The (110) surface of ScInN2 in P4/mmm (9.1 Å film) was studied in GGA-PBEsol, where its CBM depth below vacuum equals 3.79 eV.

Within RPBE, the (112̄0) surface of ordered Ga₀.₅Al₀.₅N in P3m1 (4.8 Å thin film) is found to have a CBM depth below vacuum of 3.71 eV.

Within PBE+D3, a two-dimensional structure of cadmium chloride in P4̄m2 (thickness of 5 layers) is found to have a CBM depth below vacuum of 4.66 eV.

Within GGA-PBEsol, the (111) surface of diamond cubic Si in Fd-3m (9.4 Å film, hydrogen-capped) is found to have a CBM depth below vacuum of 3.79 eV.

The (001) surface of galena (lead sulfide) in Fm3̄m (8.9 Å thin film) was studied in GGA-PBE, where its CBM depth below vacuum equals 3.42 eV. Measurements on PbS (Fm-3m) find an electron affinity of 4.6 eV (300 K).

Within GGA-PBEsol, the (010) surface of monoclinic HfO2 in P21/c (10.3 Å film) is found to have a CBM depth below vacuum of 1.74 eV. Experiment gives HfO2 (phase not stated) an electron affinity of 2.7 eV.

The (101̄1) surface of CaMg₂Sb₂ in P3̄m1 (7.1 Å thin film) was studied in r²SCAN, where its CBM depth below vacuum equals 3.69 eV.

Within GGA-PBEsol, the (11-20) surface of PbSnSSe in R3m (4.2 Å film) is found to have a CBM depth below vacuum of 3.39 eV.

A sheet of SnSSe in Cm (2 layers) was studied in LDA (remark: doubtful), where its CBM depth below vacuum equals 5.49 eV.

The (110) surface of half-Heusler NiSbSc (4.3 Å thin film) was studied in GGA-PBEsol, where its CBM depth below vacuum equals 3.49 eV.

Within GGA-PBE, the (112̄0) surface of h-tungsten trioxide in P6/mmm (8.6 Å thin film) is found to have a CBM depth below vacuum of 6.21 eV. In experiments on WO3 (P21/c), the electron affinity is 6.4 eV.

Within GGA-PBEsol, the (0001) surface of GaInO3 in R-3 (18.8 Å film) is found to have a CBM depth below vacuum of 4.51 eV.

The (100) surface of InScO3 in C2/m (23.0 Å film) was studied in LDA, where its CBM depth below vacuum equals 4.31 eV.

Within GGA-PBE, the (010) surface of InN₆Sc₅ in Cmmm (20.5 Å thin film) is found to have a CBM depth below vacuum of 3.57 eV.

Within HSE06, the (101̄0) surface of F₆Na₂Th in P6̄2m (20.7 Å thin film) is found to have a CBM depth below vacuum of 0.83 eV.

A two-dimensional structure of HfSSe in Cm (1 monolayer) was studied in HSE06@PBE, where its CBM depth below vacuum equals 4.59 eV.